DFT results

LAK on r²SCAN geometries run on amorphous In-Ga-O with In:Ga = 3:1, O atom (bonded to 3 In; to 4 In without the defect; 1.60 Å from the defect) at interstitial H (charge +1; as a hydroxyl; nearest metals In at 2.6 Å, In at 2.6 Å, In at 2.6 Å, In at 2.8 Å and In at 3.2 Å) (remark: such values missed their lab check; a learned potential made the glass; includes a lasting rearrangement of the glass) finished: oxygen-17 quadrupolar coupling C_Q = -1.59 MHz
r2SCAN meta-GGA run on amorphous In-Ga-Zn oxide (In:Ga:Zn = 1:4:1), O atom (bonded to 1 In and 2 Ga; to 2 In and 2 Ga without the defect; 3.24 Å from the defect) at interstitial H (charge +1; as a hydroxyl; nearest metals Ga at 2.3 Å, In at 2.8 Å, Ga at 3.0 Å, Zn at 3.1 Å and Ga at 3.2 Å) (remark: such values missed their lab check; a learned potential made the glass; includes a lasting rearrangement of the glass) finished: oxygen-17 quadrupolar coupling C_Q = 4.70 MHz, η (EFG) = 0.82
LAK on r²SCAN geometries run on amorphous In-Ga-Zn-O (In:Ga:Zn = 2:1:3), O atom (neighbours Ga at 1.87 Å (which has 4 O), Zn at 1.96 Å (4 O), In at 2.12 Å (5 O), Zn at 2.20 Å (5 O); 2.83 Å from the defect) at an O vacancy holding one H (charge +1; as H on metal; the missing O was bonded to 2 In and 1 Ga; nearest metals In at 2.1 Å, In at 2.3 Å, Ga at 2.7 Å, Zn at 3.0 Å and Ga at 3.2 Å) (remark: such values missed their lab check; a learned potential made the glass; includes a lasting rearrangement of the glass) finished: oxygen-17 quadrupolar coupling C_Q = -3.81 MHz, η (EFG) = 0.84
r2SCAN meta-GGA run on amorphous In-Zn oxide (In:Zn = 1:1), O atom (bonded to 3 In and 1 Zn at 1.94 to 2.24 Å), defect-free, quenched sample 6 (remark: such values missed their lab check; a learned potential made the glass) finished: oxygen-17 quadrupolar coupling C_Q = 2.59 MHz, η (EFG) = 0.71
LAK on r²SCAN geometries run on amorphous In-Ga-Zn-O (In:Ga:Zn = 1:3:6), O atom (bonded to 1 Ga and 3 Zn; 3.52 Å from the defect) at interstitial H (charge -1; as H on metal; nearest metals Zn at 1.7 Å, Ga at 1.7 Å, Zn at 2.5 Å, Zn at 2.9 Å and Zn at 3.1 Å) (remark: such values missed their lab check; a learned potential made the glass; usually not the lowest form at this charge; the sign means little, as η is near 1) finished: oxygen-17 quadrupolar coupling C_Q = 2.15 MHz
HSE06 on r²SCAN geometries run on amorphous Ga2O3, O atom (bonded to 3 Ga at 1.79 to 1.98 Å), defect-free, quenched sample 6 (remark: such values missed their lab check; a learned potential made the glass) finished: oxygen-17 quadrupolar coupling C_Q = 5.28 MHz
r2SCAN meta-GGA run on amorphous In-Zn-O with In:Zn = 1:2, O atom (bonded to 3 Zn; to 1 In and 3 Zn without the defect; 1.61 Å from the defect) at interstitial H (charge +1; as a hydroxyl; nearest metals Zn at 2.2 Å, In at 2.5 Å, In at 2.7 Å, Zn at 2.8 Å and Zn at 2.9 Å) (remark: such values missed their lab check; a learned potential made the glass) finished: oxygen-17 quadrupolar coupling C_Q = 2.64 MHz, η (EFG) = 0.61
HSE06 on r²SCAN geometries run on amorphous In-Ga oxide (In:Ga = 1:1), O atom (bonded to 1 In and 2 Ga; 2.85 Å from the defect) at an O vacancy (charge 0; the missing O was bonded to 3 In and 1 Ga; nearest metals Ga at 1.6 Å, In at 2.1 Å, In at 2.6 Å, In at 2.6 Å and Ga at 3.6 Å) (remark: such values missed their lab check; a learned potential made the glass) finished: oxygen-17 quadrupolar coupling C_Q = 6.43 MHz